Computed values

Formula  System  Method  Result
[Ti(C₂H₅O₂)(OH)₃] in aqueous solution  distorted trigonal bipyramidal, singlet, ligand bound by 1 alcohol O and 1 alcohol OH, protonated at coordinated alcohol O; ligand, in any protonation state: ethylene glycol  B3LYP-D4/C-PCM with no outer waters  bond length from Ti to the ligand's alcohol O 1.841 Å; bond length from Ti to the ligand's alcohol OH 2.342 Å; length of the shortest Ti–OH bond 1.832 Å; maximum Ti–O bond length to a hydroxide ligand 1.851 Å
[Ti(C₆H₅O₇)(OH)₃]2- in aqueous media  distorted octahedral, singlet, ligand bound by 1 alcohol O and 2 carboxyl O, protonated at carboxyl O; ligand, in any protonation state: citrate  B3LYP-D4/C-PCM with no outer waters  bond length from Ti to the ligand's alcohol O 1.979 Å; shortest Ti–O(carboxyl) bond length 2.131 Å; longest Ti–O coordination bond length to a carboxyl donor atom 2.136 Å; length of the shortest Ti–OH bond 1.869 Å; maximum Ti–O bond length to a hydroxide ligand 1.879 Å